{"formula": "orthorhombic VMn3Ru4", "sg": "Pmmm, #47", "xc": "r2SCAN meta-GGA", "volume-specific absorption cross-section σ_abs/V of a small sphere in H₂O (400–700 nm) [μm²/μm³]": 8.3, "volume-specific absorption cross-section σ_abs/V of a small sphere in H₂O (700–1350 nm) [μm²/μm³]": 3.6}
{"formula": "hexagonal Dy5Tl3", "sg": "P63/mcm, #193", "xc": "r2SCAN meta-GGA", "volume-specific absorption cross-section σ_abs/V of a small sphere in H₂O (400–700 nm) [μm²/μm³]": 21, "volume-specific absorption cross-section σ_abs/V of a small sphere in H₂O (700–1350 nm) [μm²/μm³]": 5.6}